Calculated properties

CuNiNa$_{2}$As$_{2}$ (P-6m2) by hybrid DFT (HSE06) -> density of states within about 0.4 eV of the Fermi energy 0.485 states/eV per atom, isotropic shear modulus μ (Hill approximation) 18.69 GPa, VRH-averaged elastic modulus E 49.56 GPa, elastic stiffness c11 120.4 GPa, elastic stiffness c12 86.03 GPa, elastic stiffness c13 20.17 GPa